crystal, space group, system, method, atomic volume [Å³ per atom]
ordered CdSe0.5Te0.5, P3m1, -, PET-MAD-S 1.6 (machine-learned potential), 32.0
PdCd3, Pm-3m, uniaxially strained by +3% along [001], PW91, 19.4